First-principles data

harmonic transition-state theory on RPBE//rev-vdW-DF2 run on reaction SiH2Cl2* → SiHCl2* + H* on Si-terminated IrSi(011) (axes b < a < c) precovered with 5.1 F per nm², surface cell area 1.57 nm² (remark: any barrier to entering the layer is left out) finished: log10 of the reaction probability per collision from the gas (300 °C, if the layer doesn't block it) = -8.7
harmonic transition-state theory on optB88-vdW//rev-vdW-DF2 run on the reaction HCOOH* → HCOO* + H* on Ir(111) precovered with 1.9 (MeCp) per nm², 1.61 nm² cell (remark: the same calculation in rev-vdW-DF2 missed its lab check on clean surfaces' barriers; any barrier to entering the layer is left out) finished: log10 of the reaction probability per collision from the gas (300 °C, if the layer doesn't block it) = 0.0
harmonic transition-state theory on optB88-vdW//rev-vdW-DF2 run on the reaction HCOOH* → HCO* + OH* on Rh(211) precovered with 1.7 acac per nm², 1.78 nm² cell, acac: acetylacetonate (remark: the same calculation in rev-vdW-DF2 missed its lab check on clean surfaces' barriers; any barrier to entering the layer is left out) finished: log10 of the reaction probability per collision from the gas (300 °C, if the layer doesn't block it) = -0.2
harmonic transition-state theory on rev-vdW-DF2 run on bond scission in IrCl(CO)3* to give IrCl(CO)2* and CO* on the IrAl(110) slab terminated by Al and Ir and precovered with iridium at 15.6 atoms/nm², surface cell area 1.02 nm² (remark: this method missed its lab check on clean surfaces' barriers; the barrier may be far too high, as the path may not begin at the reactant's lowest pose; may be too fast, as any rise to the separated fragments isn't counted) finished: log10 of the reaction probability per collision from the gas (300 °C) = 0.0
harmonic transition-state theory on r2SCAN+rVV10//rev-vdW-DF2 run on reaction Ni(iPr-amd)2* → Ni(iPr-amd)* + iPr-amd* on Ni/Si-terminated NiSi(111) precovered with 3.9 Cl per nm², 1.54 nm² cell, iPr-amd: N,N'-diisopropylacetamidinate (remark: the same calculation in rev-vdW-DF2 missed its lab check on clean surfaces' barriers; the saddle has no imaginary mode on a rigid slab; the layer rearranges into a higher form than its reference, and a lower one may exist; the search may have missed a lower arrangement of the layer; may be too fast, as any rise to the separated fragments isn't counted) finished: log10 of the reaction probability per collision from the gas (300 °C, if the layer doesn't block it) = 0.0
harmonic transition-state theory on r2SCAN+rVV10//rev-vdW-DF2 run on the reaction HF* → F* + H* on Ru/Si-terminated CsCl-type RuSi(110) precovered with 14.4 F per nm², 0.97 nm² cell (remark: the same calculation in rev-vdW-DF2 missed its lab check on clean surfaces' barriers; the layer has a lower arrangement that the search missed; the surface itself rearranges; counts from the reactant's rearranged layer; the search may have missed a lower arrangement of the layer; may include a further rebuilding of the surface; the layer is metastable) finished: log10 of the reaction probability per collision from the gas (300 °C, if the layer doesn't block it) = -11.1
harmonic transition-state theory on optB88-vdW//rev-vdW-DF2 run on the reaction TiF4* → TiF3* + F* on Al-terminated γ-TiAl(110) precovered with 3.7 CH3CH(CH2)CH3 per nm², 1.37 nm² cell (remark: the same calculation in rev-vdW-DF2 missed its lab check on clean surfaces' barriers; the surface itself rearranges; may include a further rebuilding of the surface; any barrier to entering the layer is left out; may be too fast, as any rise to the separated fragments isn't counted) finished: log10 of the reaction probability per collision from the gas (300 °C, if the layer doesn't block it) = 0.0
harmonic transition-state theory on rev-vdW-DF2 run on reaction ScCp3* → ScCp2* + (Cp)* on Al/Sc-terminated Al3Sc(111) precovered with 6.9 H per nm², surface cell area 2.03 nm² (remark: this method missed its lab check on clean surfaces' barriers; the surface itself rearranges; the search may have missed a lower arrangement of the layer; any barrier to entering the layer is left out; only an estimate, as no saddle converged; may be too fast, as any rise to the separated fragments isn't counted) finished: log10 of the reaction probability per collision from the gas (300 °C, if the layer doesn't block it) = 0.0
harmonic transition-state theory on r2SCAN+rVV10//rev-vdW-DF2 run on reaction Ti(CH3CH(CH3)O)4* → Ti(CH3CH(CH3)O)3(CH3C(CH3)O)* + H* on Si-terminated C54-TiSi2(111) precovered with 13.2 H per nm², surface cell area 1.82 nm² (remark: the same calculation in rev-vdW-DF2 missed its lab check on clean surfaces' barriers; the layer has a lower arrangement that the search missed; the surface itself rearranges; the layer rearranges into a higher form than its reference, and a lower one may exist; the search may have missed a lower arrangement of the layer; may include a further rebuilding of the surface; may be too fast, as any rise to the separated fragments isn't counted) finished: log10 of the reaction probability per collision from the gas (300 °C, if the layer doesn't block it) = -7.2
harmonic transition-state theory on optB88-vdW//rev-vdW-DF2 run on decomposition of *Al(CH3)3 to *Al(CH3)2 and *CH3 over Al-terminated θ-CuAl2(001) already covered by 6.8 I adatoms per nm², surface cell area 1.46 nm² (remark: the same calculation in rev-vdW-DF2 missed its lab check on clean surfaces' barriers; the surface itself rearranges; the layer rearranges into a higher form than its reference, and a lower one may exist; any barrier to entering the layer is left out; only an estimate, as no saddle converged) finished: log10 of the reaction probability per collision from the gas (300 °C, if the layer doesn't block it) = -7.4
harmonic transition-state theory on optB88-vdW//rev-vdW-DF2 run on reaction SiH3CH3* → CH3* + SiH3* on Si-terminated MnP-type RhSi(011) (axes b < a < c) precovered with 10.1 F per nm², surface cell area 1.58 nm² (remark: the same calculation in rev-vdW-DF2 missed its lab check on clean surfaces' barriers; the layer has a lower arrangement that the search missed; the saddle has no imaginary mode on a rigid slab; the surface itself rearranges; counts from the reactant's rearranged layer; the top may be too high, as its layer is in a higher form than the reactant's; may include a further rebuilding of the surface) finished: log10 of the reaction probability per collision from the gas (300 °C, if the layer doesn't block it) = -13.2
harmonic transition-state theory on rev-vdW-DF2 run on reaction Co(Me-amd)2* → Co(CH3NC(CH3)NCH2)(Me-amd)* + H* on Co/Si-terminated CoSi(100) precovered with 2.6 Me-amd per nm², 1.56 nm² cell, Me-amd: N,N'-dimethylacetamidinate (remark: this method missed its lab check on clean surfaces' barriers; the surface itself rearranges; the layer rearranges into a higher form than its reference, and a lower one may exist; any barrier to entering the layer is left out; may be too fast, as any rise to the separated fragments isn't counted) finished: log10 of the reaction probability per collision from the gas (300 °C, if the layer doesn't block it) = -8.0
harmonic transition-state theory on optB88-vdW//rev-vdW-DF2 run on reaction Co(EtCp)2* → Co(cyclo[C(CHCH3)CHCHCHCH])(EtCp)* + H* on Si-terminated CoSi2(111) precovered with 4.7 I per nm², surface cell area 1.49 nm² (remark: the same calculation in rev-vdW-DF2 missed its lab check on clean surfaces' barriers; may be too fast, as any rise to the separated fragments isn't counted) finished: log10 of the reaction probability per collision from the gas (300 °C, if the layer doesn't block it) = -0.5
harmonic transition-state theory on optB88-vdW//rev-vdW-DF2 run on Al(CH3)2Cl* → Al(CH3)2* + Cl* on Al/Rh-terminated RhAl(110) with 5.9 Cl/nm² preadsorbed, surface cell area 1.01 nm² (remark: the same calculation in rev-vdW-DF2 missed its lab check on clean surfaces' barriers; only an estimate, as no saddle converged; may be too fast, as any rise to the separated fragments isn't counted) finished: log10 of the reaction probability per collision from the gas (300 °C, if the layer doesn't block it) = -3.7
harmonic transition-state theory on optB88-vdW//rev-vdW-DF2 run on reaction NiCp(NO)* → Ni(Cp)* + NO* on Al/Ni-terminated NiAl(110) precovered with 22.4 Ni per nm², surface cell area 0.94 nm² (remark: the same calculation in rev-vdW-DF2 missed its lab check on clean surfaces' barriers; the surface itself rearranges; the layer rearranges into a higher form than its reference, and a lower one may exist; may be too fast, as any rise to the separated fragments isn't counted) finished: log10 of the reaction probability per collision from the gas (300 °C) = 0.0
harmonic transition-state theory on optB88-vdW//rev-vdW-DF2 run on the reaction NiCl2* → NiCl* + Cl* on Ni-terminated δ-Ni2Si(100) (axes b < a < c) precovered with 9.6 O per nm², 1.05 nm² cell (remark: the same calculation in rev-vdW-DF2 missed its lab check on clean surfaces' barriers; the layer has a lower arrangement that the search missed; the barrier may be too high, as the path starts above the reactants' lowest state; the surface itself rearranges; the layer rearranges into a higher form than its reference, and a lower one may exist; may include a further rebuilding of the surface; the saddle is mainly another motion than the bond's breaking) finished: log10 of the reaction probability per collision from the gas (300 °C, if the layer doesn't block it) = 0.0